| compound | space group | case | functional | remark | result |
|---|---|---|---|---|---|
| [001] symmetric tilt GB Σ25(710) of body-centred cubic Fe | - | - | DFT-PBEsol | the same calculation in r2SCAN missed its lab check | specific grain boundary energy 1.414 J/m2 |
| Al₇GaN₈ | Cm | Mg in an interstitial position, an ordered alloy | hybrid DFT (HSE06) | this charge state isn't settled | nearest-neighbour distance d_NN of Mg (neighbour: N), charge -1 1.98 Å; nearest-neighbour distance d_NN of Mg (neighbour: N), charge -2 2.05 Å |
| Se–W pair (neutral atoms, isolated) | - | lowest electronic state found, spin-unrestricted | scalar-relativistic PBE0 | unlike r2SCAN's | number of unpaired electrons (n_α − n_β) at r = 1.3 Å 2; number of unpaired electrons (n_α − n_β) at r = 1.4 Å 2; number of unpaired electrons (n_α − n_β) at r = 1.5 Å 2; number of unpaired electrons (n_α − n_β) at r = 1.6 Å 2; number of unpaired electrons (n_α − n_β) at r = 1.8 Å 2; number of unpaired electrons (n_α − n_β) at r = 2 Å 2 |
| low-density a-InGaZnO₄ (ρ = 5.53 g/cm³) | - | Ga atom (neighbours O at 1.83, 1.85 and 1.93 Å; H at 1.55 Å; nearest metal Ga at 2.73 Å; 1.55 Å from the defect) at an O vacancy holding one H (charge +1; as H on metal; the missing O was bonded to 3 In and 1 Ga; nearest metals Ga at 1.9 Å, In at 2.5 Å, In at 2.5 Å, In at 2.6 Å and Ga at 3.3 Å) | DFT (r2SCAN) | such values missed their lab check; a learned potential made the glass | ⁷¹Ga C_Q -28.1 MHz; quadrupolar asymmetry parameter η_Q 0.55 |
| gaseous Si(OH)(OtBu)2 | - | name: bis(tert-butoxo)(hydroxo)silicon | ωB97M-V//ωB97X-D3(BJ) | - | weight of Si-centered 3p orbitals in the vertical-ionization hole orbital 30 %; weight of O-centered 2p orbitals in the vertical-ionization hole orbital 29 %; weight of Si-centered 3s orbitals in the vertical-ionization hole orbital 28 %; proportion of the orbital vacated on vertical ionisation lying outside the occupied shells of the free atoms 7 %; root-mean-square orbital radius r_rms of the electron removed by vertical ionization 1.7 Å |
| V–Zr pair (neutral atoms, isolated) | - | lowest electronic state found, head-on collision, by centre-of-mass energy | scalar-relativistic r2SCAN | not checked against measurements; r2SCAN's free V atom has a configuration that isn't the lowest in CCSD(T); r2SCAN's free Zr atom has a configuration that isn't the lowest in CCSD(T) | minimum internuclear distance at a collision energy of 1 eV 1.622 Å; minimum internuclear distance at a collision energy of 3 eV 1.556 Å; minimum internuclear distance at a collision energy of 10 eV 1.423 Å; minimum internuclear distance at a collision energy of 30 eV 1.245 Å; minimum internuclear distance at a collision energy of 100 eV 1.015 Å; minimum internuclear distance at a collision energy of 300 eV 0.802 Å |
| bond scission in a free Al(SH) molecule yielding Al and SH | - | - | CCSD(T)//ωB97X-D3(BJ) | not checked against measurements | bond dissociation energy D_0 3.89 eV |
| gas-phase abstraction Rh(EtCp)(chd) + H → Rh(cyclo[C(CHCH3)CHCHCHCH])(chd) + H2 | - | chd: 1,3-cyclohexadiene | transition-state theory with Eckart tunneling on ωB97M-V//ωB97X-D3(BJ) | not checked against measurements | log10 of the ratio of reaction rate to collision rate at 100 °C in the high-pressure limit -4.3; log10 of the ratio of reaction rate to collision rate at 200 °C in the high-pressure limit -3.9; log10 of the ratio of reaction rate to collision rate at 300 °C in the high-pressure limit -3.5; log10 of the ratio of reaction rate to collision rate at 400 °C in the high-pressure limit -3.3 |
| α-N₄Si₃ | P31c | Mn in an interstitial position | hybrid DFT (HSE06) | a lower state may be missing; less sure for a partly filled d or f shell; the host's gap may be too narrow; this method missed its lab check | (+/2+) level relative to the valence band maximum 3.38 eV; (+/2+) level's depth below the conduction band minimum 2.75 eV; (0/+) level relative to the valence band maximum 4.74 eV; (0/+) level's depth below the conduction band minimum 1.39 eV; (-/0) level relative to the valence band maximum 5.14 eV; (-/0) level's depth below the conduction band minimum 0.99 eV |
| amorphous multicomponent oxide with In, Ga and Zn cations in a mole ratio of 5:1:6 | - | Zn atom (bonded to 5 O at 1.95 to 2.13 Å), defect-free, quenched sample 1 | DFT (r2SCAN) | such values missed their lab check; a learned potential made the glass | ⁶⁷Zn C_Q 14.0 MHz; quadrupolar asymmetry parameter η_Q 0.31 |
| amorphous In-Ga-Zn oxide (In:Ga:Zn = 2:1:1) | - | O atom (bonded to 2 Ga and 2 Zn; 3.06 Å from the defect) at interstitial H (charge -1; as a hydroxyl; nearest metals Ga at 2.3 Å, Ga at 2.4 Å, Zn at 2.6 Å, Zn at 2.6 Å and Zn at 2.6 Å) | HSE06 on r2SCAN geometries | such values missed their lab check; a learned potential made the glass; it may ionize in a larger cell; metals trap two of the electrons, and in HSE06 such forms are almost never as stable as charge +1 | ¹⁷O QCC (C_Q) 2.38 MHz |
| amorphous gallium zinc oxide (1:1 Ga:Zn) with one O replaced by N | - | at an O site originally bonded to Ga at 1.84 Å, Ga at 1.86 Å, Zn at 1.94 Å, Fermi level at the conduction band minimum, against ½N2 and ½O2 | DFT (r2SCAN) | a learned potential made the glass; not checked against measurements, and a related check on crystals missed; a single hole may be bound too weakly; one site in one model | charged-state formation energy (q = 0) 4.43 eV |
| antipolar Pbca phase of HfO₂ with Ga substituted on 18.8% of the cation sites and 4.69% of the O sites vacant for charge compensation | - | stress-free, one quasi-random Hf26Ga6O61 cell | HSE06 on r2SCAN+rVV10 geometries | not checked against measurements | highest occupied state relative to that of the ferroelectric Pca2_1 phase (anion alignment) 0.08 eV; conduction band minimum relative to that of the polar Pca21 phase (aligned at the anions) -0.05 eV |
| amorphous multicomponent oxide with In, Ga and Zn cations in a mole ratio of 3:1:2 | - | In atom (bonded to 4 O at 2.00 to 2.10 Å), defect-free, quenched sample 5 | DFT (r2SCAN) | such values missed their lab check, which had only other elements; a learned potential made the glass | ¹¹⁵In nuclear quadrupole coupling constant (C_Q) 239 MHz; quadrupolar asymmetry parameter η_Q 0.17 |
| Zn–Ru pair (neutral atoms, isolated) | - | lowest electronic state found, relative to the separate atoms | scalar-relativistic MP2 | not checked against measurements | E_int at R = 0.7 Å 590.0 eV; E_int at R = 0.8 Å 346.9 eV; E_int at R = 0.9 Å 213.0 eV; E_int at R = 1 Å 133.1 eV; E_int at R = 1.1 Å 83.52 eV; E_int at R = 1.2 Å 52.70 eV |
| Si(001)-(2×1):H | - | reaction SiHCl3(g) + H* → SiHCl2* + HCl(g) (exchange with a surface group; the two bonds swap partners) at a surface Ge atom next to Si, 2.36 nm² cell | ωB97M-V//r2SCAN+rVV10 with a CCSD(T) cluster correction | not checked against measurements | energy of adsorption before reaction, with negative values for bound states -0.33 eV; reaction energy from separated reactants to separated products 0.36 eV; product-complex energy relative to the separated reactants (products adsorbed, not yet desorbed) 0.19 eV; desorption energy of the gaseous product 0.16 eV |
| bare cubic TaN(100), distorted | - | Cl atom (bonded to Si, and to Ta of the surface) of intact adsorbed SiMe3Cl, coverage 0.65 per nm² | PBEsol ΔSCF on r2SCAN+rVV10 geometries | its lab check passed, but had no case like this; the thin slab distorts; the surface is metastable, as it has a lower form; the slab is probably too thin, so it may be 0.4 eV off; at best metastable, as a reacted form is lower; the hole is probably overscreened in this small cell | Cl 2p3/2 BE (vs. E_F, one-point calibration to experiment) 201.10 eV |
| Ni substituting for Si at the metastable form of the coincidence interface of Si-terminated NiSi2(111) with N-terminated TiN(111) | - | most stable site, one antisite atom per 0.88 nm², matched at 7:12 surface cells, rotated by 10.9°, TiN strained by -2.8% and -2.8% | DFT (r2SCAN) | an idealized interface, with no sites tried inside the TiN; the clean interface may be only metastable | r_min(Ni-Si), measured from the antisite atom 2.28 Å; d_min(Ni-Ni) from the antisite atom 2.34 Å; r_min(Ni-N), measured from the antisite atom 3.09 Å; Bader charge of the Ni antisite -0.32 e; volume of the Voronoi polyhedron around the Ni antisite atom 12.7 Å3 |
| Al-terminated Al₃Ta(110) with an adlayer of Cl atoms | - | 1.4 nm² cell | rev-vdW-DF2 | the surface itself rearranges; at best metastable in rev-vdW-DF2; lies above a mixture of thinner and denser layers in rev-vdW-DF2; may be far too high, as forms that rebuild the surface were set aside | work function at a coverage of 10.8 per nm² 5.50 eV; adsorbate Bader charge, averaged over the adlayer, at 10.8 adsorbates/nm² -0.81 e; work function at a coverage of 11.5 per nm² 5.49 eV; adsorbate Bader charge, averaged over the adlayer, at 11.5 adsorbates/nm² -0.82 e |
| HfO₄Zr | Pc | substitutional Ti on the Hf site, an ordered alloy, in its lowest form at each charge | hybrid DFT (HSE06) | not checked against measurements | relaxation volume in charge state -2 with the Fermi level at the valence band maximum 3.8 Å3; relaxation volume in charge state -2 with the Fermi level at the conduction band minimum 0.3 Å3 |
| hydrogenated amorphous silicon carbide (SiC:H) with 42% H (modelled as Si40C44H60) | - | reaction Si-CH3 + HF → Si-F + CH4 of one molecule with one Si-CH3 bond, at one 1.86 Å bond picked as typical, with the attacked Si bonded to 4 C, and the leaving C to 3 H and 1 Si at angles of 107°, 113° and 114° to the bond | transition-state theory on r2SCAN+rVV10 | not checked against measurements; the glass is a bond-switching model; other bonds change too; no tunnelling or back reaction | common logarithm of the preexponential factor A in s⁻¹ (T = 900 °C, zero-point contribution included) 12.6 |
| substrate-free HfO₂ film with a thickness of 8 cation layers, cut parallel to the (001) plane of the polar Pca21 crystal | - | polar axis c, bare, faces named by its polarization as cut | r2SCAN+rVV10 | not checked against measurements; the film left that phase as it relaxed, and what it became depends on the search; the k-mesh can miss a band edge | ionization energy I at the face with positive polarization charge 7.42 eV; E_vac − E_VBM at the negative polar surface 7.42 eV; E_vac − E_CBM at the positive polar face 3.19 eV; electron affinity of the negative polar surface 3.19 eV; calculated band gap E_g (counting any surface states) 4.2 eV |
| bare rutile SnO2(110) | - | ordered monolayer of the thiol C18H38S (R-SH → RS* + H*, R = octadecyl, H* on a surface anion), 2.33 molecules per nm², 1 per cell | r2SCAN+rVV10 on rev-vdW-DF2 geometries | not checked against measurements; sensitive to the slab's thickness | SAM formation energy per molecule vs the unfunctionalized surface and gas-phase precursor (negative if exothermic) -3.67 eV |
| F-loss channel forming CHCl⁻ in DEA to gaseous CHFCl | - | - | CCSD(T)//ωB97X-D3(BJ) | not checked against measurements | 0 K thermochemical limit for the reaction 3.55 eV |